δ-Al3Ni2, Sn-for-Al substitution (11-fold site), 1 of 18 replaced / DFT-LDA (remark: doubtful: it includes the strain energy of another functional's geometry) / energy of substitution: 0.6 eV
ZrCo3B2 (R-3m, no. 166), Ta-for-Zr substitution (site 1 of 2), 1 of 6 replaced / DFT (PBEsol) / energy of substitution: 0.5 eV